Within r²SCAN+rVV10, PdMgSrBa [R3m] is found to have a Ba 5d partial density of states at the Fermi level per eV per Ba atom of 0.58, a Sr 4d partial density of states at the Fermi level per eV per Sr atom of 0.48 and a Pd 4d partial density of states at the Fermi level per eV per Pd atom of 0.074.
NiCo₂La₅ [I4/mcm] was studied in DFT-r2SCAN, where its average on-site plus induced spin moment μs per Co equals 1.06 Bohr magnetons.